Formula  Case  Functional  Diameter of the widest opening once the most weakly held molecule is removed [Å]  Fraction of the surface covered by the molecules' van der Waals spheres  Diameter of the widest opening [Å]  Mean height of the molecules' top atoms above the surface [Å]
pristine Mo(110)  full inhibitor layer of iodoethane (bound by EtI → C2H5* + I*), 1.54 nm² slab cell, inhibitor loading 2.6 molecules/nm²  r2SCAN+rVV10  4.2  0.79  2.0  3.4
pristine Ta(110)  full inhibitor layer of aniline (bound by aniline → C6H6N* + ½ H2), 1.23 nm² slab cell, inhibitor loading 2.4 molecules/nm²  r2SCAN+rVV10  4.9  0.88  1.6  3.1
m-HfO₂(-111) with surface hydroxyls present as bridging OH (2.3 nm⁻²) and terminal OH (2.3 nm⁻²)  full inhibitor layer of (dimethylamino)trimethylsilane (bound by SiMe3(NMe2) + H* → SiC3H9* + C2H7N), 1.31 nm² slab cell, inhibitor loading 3.1 molecules/nm²  r2SCAN+rVV10  3.2  0.91  1.7  3.8
pristine W(110)  full inhibitor layer of benzenethiol (bound by PhSH → C6H5S* + ½ H2), 1.48 nm² slab cell, inhibitor loading 2.0 molecules/nm²  r2SCAN+rVV10  6.8  0.82  1.6  2.9